Relaxed structures from a DFT study of AlCp adsorbed on Al/Cu-terminated η2-CuAl(001) (axes b < c < a)

They can include metastable forms and reference structures, such as a clean host or a free molecule. Learned potentials proposed many of the starting structures, and made any amorphous part.

A slab (Al61C5Cu55H5), relaxed in rev-vdW-DF2 with the first 80 atoms held:
126
Lattice="11.861 0 0 -5.7262 10.3872 0 0 0 30" pbc="T T F"
Al 3.222 1.439 6
Cu 5.719 1.651 6.026
Al -0.295 3.516 6
Cu 2.202 3.728 6.026
Al 8.048 5.594 6
Cu -1.315 5.806 6.026
Al 4.531 7.671 6
Cu 7.028 7.883 6.026
Al 1.013 9.749 6
Cu 3.511 9.961 6.026
Al 8.217 1.863 6.053
Al 4.699 3.94 6.053
Al 1.182 6.018 6.053
Al -2.335 8.095 6.053
Al 6.008 10.173 6.053
Cu 1.074 1.818 7.314
Cu 9.417 3.895 7.314
Cu 5.9 5.973 7.314
Cu 2.382 8.05 7.314
Cu -1.135 10.128 7.314
Cu 10.333 1.429 7.399
Cu 6.815 3.507 7.399
Cu 3.298 5.584 7.399
Cu -0.219 7.662 7.399
Cu -3.737 9.739 7.399
Al 5.745 1.694 8.638
Al 2.228 3.772 8.638
Al -1.29 5.849 8.638
Al 7.054 7.926 8.638
Al 3.536 10.004 8.638
Al 2.954 0.985 8.86
Al -0.563 3.063 8.86
Al 7.78 5.14 8.86
Al 4.263 7.217 8.86
Al 0.745 9.295 8.86
Al 0.163 0.276 9.083
Al 8.507 2.353 9.083
Al 4.989 4.431 9.083
Al 1.472 6.508 9.083
Al -2.046 8.586 9.083
Cu 7.436 0.541 10.321
Cu 3.919 2.618 10.321
Cu 0.401 4.696 10.321
Cu -3.116 6.773 10.321
Cu 5.227 8.851 10.321
Cu 4.834 0.152 10.406
Cu 1.317 2.229 10.406
Cu -2.201 4.307 10.406
Cu 6.143 6.384 10.406
Cu 2.625 8.462 10.406
Al 9.552 0.107 11.668
Cu 0.189 0.319 11.694
Al 2.686 0.531 11.72
Al 6.035 2.185 11.668
Cu 8.532 2.397 11.694
Al -0.832 2.608 11.72
Al 2.517 4.262 11.668
Cu 5.015 4.474 11.694
Al 7.512 4.686 11.72
Al -1 6.34 11.668
Cu 1.497 6.551 11.694
Al 3.995 6.763 11.72
Al -4.518 8.417 11.668
Cu -2.02 8.629 11.694
Al 0.477 8.841 11.72
Cu 7.404 0.486 12.982
Cu 3.886 2.564 12.982
Cu 0.369 4.641 12.982
Cu -3.148 6.718 12.982
Cu 5.195 8.796 12.982
Cu 4.802 0.097 13.067
Cu 1.284 2.175 13.067
Cu -2.233 4.252 13.067
Cu 6.111 6.33 13.067
Cu 2.593 8.407 13.067
Al 0.214 0.362 14.305
Al 8.557 2.44 14.305
Al 5.04 4.517 14.305
Al 1.523 6.595 14.305
Al -1.995 8.672 14.305
Al 5.795 1.742 14.541
Al -1.253 5.914 14.53
Al 7.091 7.989 14.539
Al 3.574 10.067 14.532
Al 2.242 3.832 14.551
Al -0.553 3.117 14.745
Al 0.785 9.333 14.747
Al 2.997 1.048 14.802
Al 7.808 5.196 14.765
Al 4.298 7.27 14.763
Cu 10.248 1.29 16.066
Cu 4.172 3.052 16.102
Cu 6.732 3.368 16.078
Cu 3.217 5.445 16.075
Cu -0.3 7.52 16.066
Cu -3.819 9.6 16.081
Cu 7.707 0.978 16.18
Cu 0.653 5.145 16.177
Cu -2.858 7.212 16.18
Cu 5.488 9.292 16.182
Al 0.583 1.008 17.137
Al 8.934 3.075 17.125
Al 5.42 5.161 17.112
Al 1.898 7.23 17.127
Al -1.612 9.295 17.143
Cu -0.476 3.22 17.247
Cu 0.839 9.445 17.249
Cu 3.043 1.126 17.329
Cu 7.876 5.299 17.276
Al -1.515 5.467 17.321
Cu 4.357 7.38 17.273
Al 6.828 7.544 17.322
Al 3.309 9.622 17.321
Al 5.567 1.313 17.365
Al 1.979 3.456 17.399
Al 3.831 2.522 19.147
H 4.29 5.233 20.234
H 6.383 3.521 20.258
C 5.376 3.298 20.605
C 4.268 4.202 20.584
C 4.919 2.059 21.132
C 3.135 3.515 21.106
H 5.511 1.153 21.23
H 2.127 3.917 21.181
C 3.533 2.191 21.428
H 2.886 1.405 21.807

A slab (Al61C5Cu55H5), relaxed in rev-vdW-DF2 with the first 80 atoms held:
126
Lattice="11.861 0 0 -5.7262 10.3872 0 0 0 30" pbc="T T F"
Al 3.222 1.439 6
Cu 5.719 1.651 6.026
Al -0.295 3.516 6
Cu 2.202 3.728 6.026
Al 8.048 5.594 6
Cu -1.315 5.806 6.026
Al 4.531 7.671 6
Cu 7.028 7.883 6.026
Al 1.013 9.749 6
Cu 3.511 9.961 6.026
Al 8.217 1.863 6.053
Al 4.699 3.94 6.053
Al 1.182 6.018 6.053
Al -2.335 8.095 6.053
Al 6.008 10.173 6.053
Cu 1.074 1.818 7.314
Cu 9.417 3.895 7.314
Cu 5.9 5.973 7.314
Cu 2.382 8.05 7.314
Cu -1.135 10.128 7.314
Cu 10.333 1.429 7.399
Cu 6.815 3.507 7.399
Cu 3.298 5.584 7.399
Cu -0.219 7.662 7.399
Cu -3.737 9.739 7.399
Al 5.745 1.694 8.638
Al 2.228 3.772 8.638
Al -1.29 5.849 8.638
Al 7.054 7.926 8.638
Al 3.536 10.004 8.638
Al 2.954 0.985 8.86
Al -0.563 3.063 8.86
Al 7.78 5.14 8.86
Al 4.263 7.217 8.86
Al 0.745 9.295 8.86
Al 0.163 0.276 9.083
Al 8.507 2.353 9.083
Al 4.989 4.431 9.083
Al 1.472 6.508 9.083
Al -2.046 8.586 9.083
Cu 7.436 0.541 10.321
Cu 3.919 2.618 10.321
Cu 0.401 4.696 10.321
Cu -3.116 6.773 10.321
Cu 5.227 8.851 10.321
Cu 4.834 0.152 10.406
Cu 1.317 2.229 10.406
Cu -2.201 4.307 10.406
Cu 6.143 6.384 10.406
Cu 2.625 8.462 10.406
Al 9.552 0.107 11.668
Cu 0.189 0.319 11.694
Al 2.686 0.531 11.72
Al 6.035 2.185 11.668
Cu 8.532 2.397 11.694
Al -0.832 2.608 11.72
Al 2.517 4.262 11.668
Cu 5.015 4.474 11.694
Al 7.512 4.686 11.72
Al -1 6.34 11.668
Cu 1.497 6.551 11.694
Al 3.995 6.763 11.72
Al -4.518 8.417 11.668
Cu -2.02 8.629 11.694
Al 0.477 8.841 11.72
Cu 7.404 0.486 12.982
Cu 3.886 2.564 12.982
Cu 0.369 4.641 12.982
Cu -3.148 6.718 12.982
Cu 5.195 8.796 12.982
Cu 4.802 0.097 13.067
Cu 1.284 2.175 13.067
Cu -2.233 4.252 13.067
Cu 6.111 6.33 13.067
Cu 2.593 8.407 13.067
Al 0.214 0.362 14.305
Al 8.557 2.44 14.305
Al 5.04 4.517 14.305
Al 1.523 6.595 14.305
Al -1.995 8.672 14.305
Al 5.784 1.76 14.539
Al 2.268 3.838 14.533
Al 3.575 10.071 14.533
Al -1.232 5.863 14.56
Al 7.039 7.985 14.559
Al -0.518 3.092 14.75
Al 4.266 7.271 14.749
Al 2.994 1.036 14.759
Al 7.798 5.172 14.757
Al 0.77 9.354 14.759
Cu -2.901 7.137 15.923
Cu -0.337 7.551 16.045
Cu -3.777 9.583 16.044
Cu 10.242 1.295 16.076
Cu 6.737 3.374 16.088
Cu 3.224 5.44 16.076
Cu 7.68 0.98 16.184
Cu 4.185 3.044 16.184
Cu 0.664 5.147 16.198
Cu 5.495 9.299 16.197
Al 0.592 0.981 17.109
Al 8.947 3.119 17.11
Al 5.446 5.185 17.112
Al 1.882 7.224 17.109
Cu -0.47 3.236 17.247
Cu 4.369 7.383 17.247
Cu 3.044 1.099 17.264
Al 5.471 1.23 17.287
Al 2.008 3.371 17.305
Cu 7.902 5.347 17.309
Cu 0.802 9.429 17.265
Al 3.291 9.618 17.305
Al -1.47 5.575 17.439
Al 6.899 7.636 17.434
Al -1.749 9.088 17.53
Al -2.793 7.327 19.212
H 9.086 5.01 20.933
H 6.864 6.556 20.942
C -2.802 6.088 21.066
C 7.885 6.906 21.074
H -0.64 6.627 21.306
C -1.681 6.941 21.292
C -3.566 8.25 21.304
H -4.221 9.117 21.323
C -2.158 8.265 21.439
H -1.54 9.152 21.559

A slab (Al61C5Cu55H5), relaxed in rev-vdW-DF2 with the first 80 atoms held:
126
Lattice="11.861 0 0 -5.7262 10.3872 0 0 0 30" pbc="T T F"
Al 3.222 1.439 6
Cu 5.719 1.651 6.026
Al -0.295 3.516 6
Cu 2.202 3.728 6.026
Al 8.048 5.594 6
Cu -1.315 5.806 6.026
Al 4.531 7.671 6
Cu 7.028 7.883 6.026
Al 1.013 9.749 6
Cu 3.511 9.961 6.026
Al 8.217 1.863 6.053
Al 4.699 3.94 6.053
Al 1.182 6.018 6.053
Al -2.335 8.095 6.053
Al 6.008 10.173 6.053
Cu 1.074 1.818 7.314
Cu 9.417 3.895 7.314
Cu 5.9 5.973 7.314
Cu 2.382 8.05 7.314
Cu -1.135 10.128 7.314
Cu 10.333 1.429 7.399
Cu 6.815 3.507 7.399
Cu 3.298 5.584 7.399
Cu -0.219 7.662 7.399
Cu -3.737 9.739 7.399
Al 5.745 1.694 8.638
Al 2.228 3.772 8.638
Al -1.29 5.849 8.638
Al 7.054 7.926 8.638
Al 3.536 10.004 8.638
Al 2.954 0.985 8.86
Al -0.563 3.063 8.86
Al 7.78 5.14 8.86
Al 4.263 7.217 8.86
Al 0.745 9.295 8.86
Al 0.163 0.276 9.083
Al 8.507 2.353 9.083
Al 4.989 4.431 9.083
Al 1.472 6.508 9.083
Al -2.046 8.586 9.083
Cu 7.436 0.541 10.321
Cu 3.919 2.618 10.321
Cu 0.401 4.696 10.321
Cu -3.116 6.773 10.321
Cu 5.227 8.851 10.321
Cu 4.834 0.152 10.406
Cu 1.317 2.229 10.406
Cu -2.201 4.307 10.406
Cu 6.143 6.384 10.406
Cu 2.625 8.462 10.406
Al 9.552 0.107 11.668
Cu 0.189 0.319 11.694
Al 2.686 0.531 11.72
Al 6.035 2.185 11.668
Cu 8.532 2.397 11.694
Al -0.832 2.608 11.72
Al 2.517 4.262 11.668
Cu 5.015 4.474 11.694
Al 7.512 4.686 11.72
Al -1 6.34 11.668
Cu 1.497 6.551 11.694
Al 3.995 6.763 11.72
Al -4.518 8.417 11.668
Cu -2.02 8.629 11.694
Al 0.477 8.841 11.72
Cu 7.404 0.486 12.982
Cu 3.886 2.564 12.982
Cu 0.369 4.641 12.982
Cu -3.148 6.718 12.982
Cu 5.195 8.796 12.982
Cu 4.802 0.097 13.067
Cu 1.284 2.175 13.067
Cu -2.233 4.252 13.067
Cu 6.111 6.33 13.067
Cu 2.593 8.407 13.067
Al 0.214 0.362 14.305
Al 8.557 2.44 14.305
Al 5.04 4.517 14.305
Al 1.523 6.595 14.305
Al -1.995 8.672 14.305
Al 5.783 1.758 14.532
Al 2.277 3.82 14.542
Al 7.09 7.992 14.53
Al 3.573 10.067 14.539
Al -1.276 5.91 14.551
Al 2.993 1.024 14.747
Al 7.789 5.195 14.745
Al -0.52 3.125 14.802
Al 4.29 7.273 14.764
Al 0.781 9.347 14.763
Cu 10.251 1.29 16.081
Cu 6.731 3.367 16.066
Cu 0.655 5.129 16.103
Cu 3.214 5.446 16.078
Cu -0.301 7.523 16.074
Cu -3.818 9.598 16.066
Cu 7.697 0.983 16.182
Cu 4.188 3.056 16.181
Cu -2.866 7.223 16.176
Cu 5.485 9.289 16.179
Al 0.596 0.986 17.143
Al 8.927 3.087 17.137
Al 5.416 5.153 17.125
Al 1.902 7.238 17.113
Al -1.62 9.307 17.127
Cu 3.047 1.136 17.25
Cu 7.866 5.298 17.246
Al 5.517 1.312 17.321
Cu -0.474 3.203 17.328
Cu 4.358 7.377 17.276
Al 6.829 7.544 17.321
Cu 0.839 9.457 17.273
Al 3.31 9.622 17.322
Al 2.048 3.391 17.366
Al -1.54 5.535 17.4
Al 0.309 4.614 19.142
H 0.962 7.299 20.21
H 2.902 5.417 20.31
C 1.871 5.284 20.632
C 0.844 6.277 20.568
C -0.356 5.697 21.069
H -1.328 6.183 21.111
C 1.297 4.096 21.162
H 1.808 3.145 21.288
C -0.08 4.349 21.419
H -0.802 3.626 21.79

A slab (Al61C5Cu55H5), relaxed in rev-vdW-DF2 with the first 80 atoms held:
126
Lattice="11.861 0 0 -5.7262 10.3872 0 0 0 30" pbc="T T F"
Al 3.222 1.439 6
Cu 5.719 1.651 6.026
Al -0.295 3.516 6
Cu 2.202 3.728 6.026
Al 8.048 5.594 6
Cu -1.315 5.806 6.026
Al 4.531 7.671 6
Cu 7.028 7.883 6.026
Al 1.013 9.749 6
Cu 3.511 9.961 6.026
Al 8.217 1.863 6.053
Al 4.699 3.94 6.053
Al 1.182 6.018 6.053
Al -2.335 8.095 6.053
Al 6.008 10.173 6.053
Cu 1.074 1.818 7.314
Cu 9.417 3.895 7.314
Cu 5.9 5.973 7.314
Cu 2.382 8.05 7.314
Cu -1.135 10.128 7.314
Cu 10.333 1.429 7.399
Cu 6.815 3.507 7.399
Cu 3.298 5.584 7.399
Cu -0.219 7.662 7.399
Cu -3.737 9.739 7.399
Al 5.745 1.694 8.638
Al 2.228 3.772 8.638
Al -1.29 5.849 8.638
Al 7.054 7.926 8.638
Al 3.536 10.004 8.638
Al 2.954 0.985 8.86
Al -0.563 3.063 8.86
Al 7.78 5.14 8.86
Al 4.263 7.217 8.86
Al 0.745 9.295 8.86
Al 0.163 0.276 9.083
Al 8.507 2.353 9.083
Al 4.989 4.431 9.083
Al 1.472 6.508 9.083
Al -2.046 8.586 9.083
Cu 7.436 0.541 10.321
Cu 3.919 2.618 10.321
Cu 0.401 4.696 10.321
Cu -3.116 6.773 10.321
Cu 5.227 8.851 10.321
Cu 4.834 0.152 10.406
Cu 1.317 2.229 10.406
Cu -2.201 4.307 10.406
Cu 6.143 6.384 10.406
Cu 2.625 8.462 10.406
Al 9.552 0.107 11.668
Cu 0.189 0.319 11.694
Al 2.686 0.531 11.72
Al 6.035 2.185 11.668
Cu 8.532 2.397 11.694
Al -0.832 2.608 11.72
Al 2.517 4.262 11.668
Cu 5.015 4.474 11.694
Al 7.512 4.686 11.72
Al -1 6.34 11.668
Cu 1.497 6.551 11.694
Al 3.995 6.763 11.72
Al -4.518 8.417 11.668
Cu -2.02 8.629 11.694
Al 0.477 8.841 11.72
Cu 7.404 0.486 12.982
Cu 3.886 2.564 12.982
Cu 0.369 4.641 12.982
Cu -3.148 6.718 12.982
Cu 5.195 8.796 12.982
Cu 4.802 0.097 13.067
Cu 1.284 2.175 13.067
Cu -2.233 4.252 13.067
Cu 6.111 6.33 13.067
Cu 2.593 8.407 13.067
Al 0.214 0.362 14.305
Al 8.557 2.44 14.305
Al 5.04 4.517 14.305
Al 1.523 6.595 14.305
Al -1.995 8.672 14.305
Al 2.266 3.839 14.533
Al -1.251 5.915 14.54
Al 7.094 7.992 14.534
Al 5.73 1.752 14.558
Al 3.595 10.019 14.559
Al 2.958 1.039 14.749
Al 4.308 7.247 14.75
Al -0.538 3.122 14.759
Al 7.82 5.191 14.759
Al 0.764 9.326 14.757
Cu 7.651 0.904 15.922
Cu 10.215 1.319 16.045
Cu 6.775 3.35 16.044
Cu 3.207 5.45 16.076
Cu -0.298 7.528 16.089
Cu -3.811 9.595 16.076
Cu 4.186 3.067 16.197
Cu 0.645 5.135 16.184
Cu -2.849 7.199 16.185
Cu 5.491 9.302 16.197
Al 0.574 0.992 17.109
Al 5.418 5.136 17.109
Al 1.912 7.273 17.11
Al -1.589 9.34 17.113
Cu 3.061 1.151 17.247
Cu 4.356 7.391 17.247
Cu -0.507 3.196 17.265
Al 1.982 3.385 17.305
Cu 7.87 5.254 17.265
Al -1.564 5.385 17.287
Al 6.834 7.525 17.305
Cu 0.867 9.502 17.309
Al 5.59 1.403 17.433
Al 3.356 9.728 17.434
Al 8.802 2.855 17.531
Al 7.758 1.09 19.211
H 1.639 9.165 20.879
H 5.452 0.689 20.978
C 1.806 10.228 21.036
C 6.521 0.851 21.094
C 8.791 0.479 21.244
H 4.034 10.373 21.228
C 7.165 2.096 21.34
C 8.557 1.863 21.432
H 6.672 3.064 21.39
H 9.324 2.624 21.552

A slab (Al61C5Cu55H5), relaxed in rev-vdW-DF2 with the first 80 atoms held:
126
Lattice="11.861 0 0 -5.7262 10.3872 0 0 0 30" pbc="T T F"
Al 3.222 1.439 6
Cu 5.719 1.651 6.026
Al -0.295 3.516 6
Cu 2.202 3.728 6.026
Al 8.048 5.594 6
Cu -1.315 5.806 6.026
Al 4.531 7.671 6
Cu 7.028 7.883 6.026
Al 1.013 9.749 6
Cu 3.511 9.961 6.026
Al 8.217 1.863 6.053
Al 4.699 3.94 6.053
Al 1.182 6.018 6.053
Al -2.335 8.095 6.053
Al 6.008 10.173 6.053
Cu 1.074 1.818 7.314
Cu 9.417 3.895 7.314
Cu 5.9 5.973 7.314
Cu 2.382 8.05 7.314
Cu -1.135 10.128 7.314
Cu 10.333 1.429 7.399
Cu 6.815 3.507 7.399
Cu 3.298 5.584 7.399
Cu -0.219 7.662 7.399
Cu -3.737 9.739 7.399
Al 5.745 1.694 8.638
Al 2.228 3.772 8.638
Al -1.29 5.849 8.638
Al 7.054 7.926 8.638
Al 3.536 10.004 8.638
Al 2.954 0.985 8.86
Al -0.563 3.063 8.86
Al 7.78 5.14 8.86
Al 4.263 7.217 8.86
Al 0.745 9.295 8.86
Al 0.163 0.276 9.083
Al 8.507 2.353 9.083
Al 4.989 4.431 9.083
Al 1.472 6.508 9.083
Al -2.046 8.586 9.083
Cu 7.436 0.541 10.321
Cu 3.919 2.618 10.321
Cu 0.401 4.696 10.321
Cu -3.116 6.773 10.321
Cu 5.227 8.851 10.321
Cu 4.834 0.152 10.406
Cu 1.317 2.229 10.406
Cu -2.201 4.307 10.406
Cu 6.143 6.384 10.406
Cu 2.625 8.462 10.406
Al 9.552 0.107 11.668
Cu 0.189 0.319 11.694
Al 2.686 0.531 11.72
Al 6.035 2.185 11.668
Cu 8.532 2.397 11.694
Al -0.832 2.608 11.72
Al 2.517 4.262 11.668
Cu 5.015 4.474 11.694
Al 7.512 4.686 11.72
Al -1 6.34 11.668
Cu 1.497 6.551 11.694
Al 3.995 6.763 11.72
Al -4.518 8.417 11.668
Cu -2.02 8.629 11.694
Al 0.477 8.841 11.72
Cu 7.404 0.486 12.982
Cu 3.886 2.564 12.982
Cu 0.369 4.641 12.982
Cu -3.148 6.718 12.982
Cu 5.195 8.796 12.982
Cu 4.802 0.097 13.067
Cu 1.284 2.175 13.067
Cu -2.233 4.252 13.067
Cu 6.111 6.33 13.067
Cu 2.593 8.407 13.067
Al 0.214 0.362 14.305
Al 8.557 2.44 14.305
Al 5.04 4.517 14.305
Al 1.523 6.595 14.305
Al -1.995 8.672 14.305
Al 5.779 1.764 14.525
Al 2.271 3.833 14.532
Al -1.237 5.924 14.513
Al 7.088 7.992 14.533
Al 3.577 10.076 14.527
Al 2.988 1.04 14.766
Al -0.542 3.123 14.759
Al 7.84 5.198 14.81
Al 4.292 7.272 14.758
Al 0.779 9.348 14.767
Cu 6.758 3.366 16.018
Cu 10.241 1.298 16.068
Cu 3.214 5.447 16.07
Cu -0.305 7.521 16.076
Cu -3.815 9.597 16.077
Cu 7.69 0.978 16.174
Cu 4.186 3.065 16.2
Cu 0.658 5.13 16.166
Cu -2.862 7.201 16.181
Cu 5.483 9.296 16.177
Al 0.586 1.002 17.107
Al 5.418 5.143 17.118
Al 1.896 7.225 17.125
Al -1.617 9.308 17.129
Cu 3.05 1.146 17.272
Al 5.53 1.319 17.312
Cu -0.49 3.213 17.265
Al 1.988 3.391 17.317
Al -1.54 5.412 17.266
Cu 4.36 7.374 17.265
Al 6.82 7.556 17.331
Cu 0.838 9.448 17.275
Al 3.308 9.619 17.307
Al 8.888 2.933 17.39
Cu 7.853 5.299 17.369
Al 7.512 4.065 19.4
H 4.673 3.56 20.118
C 5.631 3.711 20.61
H 6.452 1.626 20.734
C 6.567 2.687 20.943
H 5.724 5.934 20.876
C 6.18 4.958 21.024
C 7.691 3.303 21.559
C 7.456 4.707 21.601
H 8.593 2.796 21.892
H 8.142 5.458 21.983
